Simulation summary

Formula & Symmetry & Functional & Result \\
\hline
C17H17ClN2O & P-1 & r2SCAN+rVV10 & EFG V$_{zz}$ (O) -14.6 ×10²¹ V/m²; EFG asymmetry (O) 0.45; O quadrupolar coupling magnitude 9.03 MHz; O NQR frequency ν$_{NQR}$ (highest line) 2.61 MHz; EFG V$_{zz}$ (Cl) 34.8 ×10²¹ V/m²; EFG asymmetry (Cl) 0.15 \\
C16H17BrO4 & P21 & r2SCAN+rVV10 & EFG V$_{zz}$ (Br) 72.7 ×10²¹ V/m²; EFG asymmetry (Br) 0.05; Br quadrupolar coupling magnitude 543 MHz; Br NQR frequency ν$_{NQR}$ (highest line) 271 MHz \\
CsRbKSb & P$\bar{3}$m1, no. 164 & r2SCAN+rVV10 & EFG V$_{zz}$ (Sb) 1.95 ×10²¹ V/m²; EFG asymmetry (Sb) 0.00; Sb quadrupolar coupling magnitude 25.6 MHz; Sb NQR frequency ν$_{NQR}$ (highest line) 7.68 MHz \\
Sr$_{4}$CaNb$_{3}$O$_{12}$ & Im$\bar{3}$m, no. 229 & r2SCAN & EFG V$_{zz}$ (Sr) -0.12 ×10²¹ V/m²; EFG asymmetry (Sr) 0.00; Sr quadrupolar coupling magnitude 0.857 MHz; Sr NQR frequency ν$_{NQR}$ (highest line) 0.143 MHz; EFG V$_{zz}$ (Ca) 0.00 ×10²¹ V/m²; EFG V$_{zz}$ (Nb) -20.6 ×10²¹ V/m² \\